Simulation summary

r2SCAN with HSE06 band edges gives cerium substituting for lead in tetragonal perovskite PTO (remark: a further charge may be stable; not checked against measurements) a highest stable charge of 2 e. DD-PBE0 on HSE06 geometries predicts that the Te-F pair (Te_{Si}–F_{i}) in diamond cubic Si (charge 0, spin 1/2, about C3v symmetry, nucleus: F with 1 Si at 1.72 Å, part of the defect, 6.02 Å from the atom with the most spin) (remark: the cell is far too small for this state; sensitive to the k-mesh) has an isotropic ¹⁹F hyperfine coupling a of 27.5 MHz, an axial ¹⁹F hyperfine coupling b (A∥ = a + 2b) of 1.76 MHz and a net spin on the atom (in its Voronoi cell) of 0.002 electrons. HSE06 ΔSCF on r2SCAN geometries gives an In atom (with a share of the trapped electrons; neighbours O at 2.08, 2.15 and 2.18 Å; nearest metal In at 2.85 Å; 2.3 Å from the defect) at an O vacancy holding one H (charge -1; as H on metal; the missing O was bonded to 1 In and 2 Ga; nearest metals Ga at 1.9 Å, Ga at 2.0 Å, In at 2.3 Å, In at 3.0 Å and Zn at 3.5 Å) in a-In–Ga–Zn–O with cation ratio In:Ga:Zn = 2:1:1 (remark: not checked against measurements; a learned potential made the glass; it may ionize in a larger cell; metals trap two of the electrons, and in HSE06 such forms are almost never as stable as charge +1; without the cell's charged background, about 0.2 eV higher per unit of positive charge) a core-level In 3d binding-energy shift (relative to its element's mean in the defect-free film) of -0.55 eV. HSE06 on r2SCAN geometries gives a Ga atom (bonded to 6 O; to 5 O without the defect; 2.58 Å from the defect) at an O vacancy holding two H (charge +2; as one H on metal and a hydroxyl; the missing O was bonded to 2 In and 1 Ga; nearest metals Ga at 1.9 Å, In at 2.2 Å, In at 2.2 Å, In at 3.4 Å and In at 3.7 Å) in amorphous oxide of In and Ga in the atomic ratio 2:1 (remark: such values missed their lab check; a learned potential made the glass) a quadrupole coupling C_Q of ⁷¹Ga of 25.1 MHz. GGA-PBEsol predicts that adsorbed Si* on the (100) facet of Cu (Fm-3m) (stepped (9 -1 1) surface without reconstruction, 11.4 Å terraces, step edges parallel to [011], one Si for every 7.6 Å of step, at the terrace center and 4-fold coordinated by terrace Cu) (remark: converged only to about 0.04 eV) has a change in the work function from the clean surface's of 0.11 eV. rev-vdW-DF2 gives the band of the symmetric Hf-O stretch of O bonded to two Hf (mixed with the symmetric Hf-O stretch of OH bonded to two Hf; one mode per cell) at the reacting site after the step Hf-O-H* + HfCl4 → Hf-O-HfCl3* + HCl (earlier: HfCl4 binds at O-H and loses Cl as HCl, then H2O replaces the grafted group's Cl with OH, releasing HCl (three times)) on α-cristobalite SiO2(101) with 4.9 single silanols per nm² (1.6 nm² cell) (remark: the product may have lower forms) a mean length of the stretching bonds of 1.963 Å. G0W0 from r2SCAN + r2SCAN relaxation energies gives substitutional C on the Ga site (C_{Ga}) in luzonite Ga3AlAs4 (P-43m) (ordered phase of the alloy) (remark: not converged with the cell's size; not checked against measurements) a transition level above valence band (+1/0) of 1.26 eV and a transition level above valence band (0/-1) of 1.42 eV. HSE06 hybrid DFT predicts that substitutional Pd on the Hf site (Pd_{Hf}) in monoclinic HfO2 (P21/c) (charge state +2, total spin 1, approximate point group C1) has a net spin on all the Hf atoms of -0.05 electrons, a net spin on all the O atoms of 1.99 electrons and a net spin on all the Pd atoms of 0.06 electrons.